| Crystal | System | Functional | Remark | Result |
|---|---|---|---|---|
| gas-phase ligand exchange Ru(acac)2(CO)2 + BH3 → RuH(acac)(CO)2 + BH2OC(CH3)(CHC(CH3)(O)) | acac: acetylacetonate | r2SCAN-D4//ωB97X-D3(BJ) (ωB97X-V for some structures) | not checked against measurements | singlet TS enthalpy at 298 K with respect to the isolated reactants (step 1 of 2) -21.9 kJ/mol |
| gas-phase ligand-exchange reaction ZrF4 + SiH2Cl2 → ZrHF3 + SiHCl2F | - | CCSD(T)//ωB97X-D3(BJ) | not checked against measurements; its basis overbinds saddles with such heavy atoms, so the barrier is probably too low | singlet TS enthalpy at 298 K with respect to the isolated reactants (step 2 of 2) 63.1 kJ/mol |